Compound & Symmetry & Theory & Calculated bandgap energy [eV] \\
\hline
Zr4RuRh & I422, tetragonal & r2SCAN meta-GGA & 0.00 \\
Cs6W2MoO12 & Fddd, orthorhombic & r2SCAN meta-GGA & 5.11 \\
AgLuSe2 & P212121, orthorhombic & HSE06 hybrid DFT & 2.08 \\
BaAg3Sb2 & P6/mmm, hexagonal & r2SCAN meta-GGA & 0.00 \\